Calculated properties

ScTiGe [I4/mmm] / r2SCAN meta-GGA / density: 4.90 g/cm³ / energy above competing phases: 17 meV/atom / cohesive energy: 4.98 eV/atom / states at Fermi level: 0.52 per eV per atom
hcp Tb [P63/mmc], no spin / r2SCAN+D4 / density: 8.17 g/cm³ / states at Fermi level: 1.705 per eV per atom [lab value: Tb (α, P63/mmc): density 8229 kg/m³ (298.15 K)]
tetragonal RuMg3Tm2 [No. 123] / r2SCAN meta-GGA / density: 6.21 g/cm³ / energy above competing phases: -3 meV/atom / states at Fermi level: 0.41 per eV per atom
tetragonal V2MnRb2O7 [No. 136] / r2SCAN+U / density: 3.34 g/cm³ / energy above competing phases: -13 meV/atom
rhombohedral TiGeO3 [No. 148] / optB86b-vdW / density: 3.99 g/cm³ / energy above competing phases: 54 meV/atom
orthorhombic Y2Mo3O12 [Pbcn] / r2SCAN+U / density: 3.08 g/cm³ / energy above competing phases: 9 meV/atom [lab value: Y2Mo3O12 (tetragonal, P-421m): density 4.79 g/cm³]
tetragonal Y2SiSe [No. 141] / r2SCAN+rVV10 / density: 4.84 g/cm³ / energy above competing phases: 17 meV/atom / cohesive energy: 5.60 eV/atom / states at Fermi level: 0.14 per eV per atom
eulytite-type BGO / r2SCAN meta-GGA / density: 7.06 g/cm³ / energy above competing phases: -25 meV/atom / cohesive energy: 4.49 eV/atom [lab value: density 7.13 g/cm³ (undoped)]
Pb3(AsO4)2 [P21/c] / r2SCAN meta-GGA / density: 7.46 g/cm³ / energy above competing phases: -65 meV/atom / cohesive energy: 4.29 eV/atom [lab value: density 7.8 g/cm³]
triclinic SiAsS [No. 2] / r2SCAN+rVV10 / density: 3.22 g/cm³ / energy above competing phases: 67 meV/atom / cohesive energy: 4.00 eV/atom
monoclinic In2CdCu2Se5 [No. 8] / r2SCAN+rVV10 / density: 5.73 g/cm³ / energy above competing phases: 11 meV/atom / cohesive energy: 3.40 eV/atom
triclinic Sn3Rb2O7 [No. 2] / r2SCAN meta-GGA / density: 5.17 g/cm³ / energy above competing phases: 23 meV/atom / cohesive energy: 4.42 eV/atom
hexagonal Al3AuMg3Ge2 [No. 189] / r2SCAN meta-GGA / density: 5.11 g/cm³ / energy above competing phases: 32 meV/atom / cohesive energy: 3.32 eV/atom / states at Fermi level: 0.21 per eV per atom
In4Se5S [C2/m] / r2SCAN+rVV10 / density: 5.86 g/cm³ / energy above competing phases: 65 meV/atom / cohesive energy: 3.34 eV/atom / states at Fermi level: 0.01 per eV per atom
Ni8Si2As [C2/m] / r2SCAN+rVV10 / density: 8.25 g/cm³ / energy above competing phases: 53 meV/atom / cohesive energy: 5.07 eV/atom / states at Fermi level: 0.58 per eV per atom
TmAsO4 [I41/amd] / r2SCAN meta-GGA / density: 6.77 g/cm³ / energy above competing phases: -278 meV/atom
LiSb3O8 [C2/c] / r2SCAN meta-GGA / density: 6.19 g/cm³ / energy above competing phases: 15 meV/atom / cohesive energy: 4.30 eV/atom
monoclinic RuSc2Si2 [No. 12] / DFT (PBEsol) / density: 4.89 g/cm³ / energy above competing phases: 13 meV/atom / states at Fermi level: 0.65 per eV per atom
hexagonal Ni5Ca [No. 191] / r2SCAN meta-GGA / density: 6.90 g/cm³ / energy above competing phases: 1 meV/atom / cohesive energy: 4.30 eV/atom / states at Fermi level: 0.87 per eV per atom [lab value: density 6.5 g/cm³]
tetragonal Tl3GeF7 [No. 127] / r2SCAN meta-GGA / density: 7.21 g/cm³ / energy above competing phases: 17 meV/atom / cohesive energy: 3.82 eV/atom
rhombohedral Ta4ScC5 [No. 166] / r2SCAN meta-GGA / density: 12.14 g/cm³ / energy above competing phases: 34 meV/atom / cohesive energy: 8.15 eV/atom / states at Fermi level: 0.26 per eV per atom
RbAg6Te2 [P4/mmm] / r2SCAN+rVV10 / density: 7.51 g/cm³ / energy above competing phases: 40 meV/atom / cohesive energy: 3.01 eV/atom / states at Fermi level: 0.15 per eV per atom
monoclinic Ni3SrSb2 [No. 12] / r2SCAN meta-GGA / density: 7.55 g/cm³ / energy above competing phases: 57 meV/atom / cohesive energy: 3.89 eV/atom / states at Fermi level: 0.59 per eV per atom
orthorhombic Zr8N8HI8 [No. 25] / r2SCAN+rVV10 / density: 5.22 g/cm³ / cohesive energy: 5.56 eV/atom / states at Fermi level: 0.094 per eV per atom